Computed values

Task: estimate the DFT-PBEsol result for a neutral Sb-site vacancy (VSb) in cuprostibite (dicopper antimonide) (24-atom simulation cell, Sb-rich chemical potentials).
Answer: E_form 1.9 eV